DFT results

Co<sub>4</sub>Pt<sub>5</sub> (I4/mmm, #139) by DFT-r2SCAN => cell volume per atom 13.6 Å3/atom
Mn2Pt3Al (Cmmm) by DFT-r2SCAN => maximum spin moment within an atomic sphere 4.09 μ_B
sodium zinc phosphate (NaZnPO<sub>4</sub>) (P2<sub>1</sub>/c, #14) by DFT-r2SCAN => dE_g/dP 53.6 meV/GPa, calculated bandgap volume deformation potential α<sub>V</sub> -2.73 eV, calculated hydrostatic deformation potential of the lowest direct gap (dE/d ln V) -3.03 eV, B 51.0 GPa
Ba<sub>2</sub>RhAgIn<sub>6</sub> (P-3m1, #164) by DFT-r2SCAN => wavelength at the reflectance minimum 550 nm, reflectivity at the dip wavelength 47 %
Y2PtGe6 (Cmce) by DFT-r2SCAN => density of states at the Fermi energy 0.18 per eV per atom
LaMgAg2 (Amm2) by DFT-r2SCAN => Fermi-level DOS projected onto La 5d orbitals (per eV per La atom) 1.75, Fermi-level DOS projected onto La 4f orbitals (per eV per La atom) 0.15, Fermi-level DOS projected onto Ag 4d orbitals (per eV per Ag atom) 0.064
ScHfZr<sub>4</sub>Ge<sub>4</sub> (P4/m, #83) by DFT-r2SCAN => 11 component of the elastic stiffness tensor in Voigt notation 247 GPa, 12 component of the elastic stiffness tensor in Voigt notation 57.6 GPa, 13 component of the elastic stiffness tensor in Voigt notation 80.4 GPa, 33 component of the elastic stiffness tensor in Voigt notation 204 GPa, 44 component of the elastic stiffness tensor in Voigt notation 101 GPa, 66 component of the elastic stiffness tensor in Voigt notation 71.5 GPa
Ca3Pt4Al4 (I-43m) by DFT-r2SCAN => N(E<sub>F</sub>) including spin-orbit coupling 0.37 per eV per atom, cohesive energy with SOC 4.72 eV per atom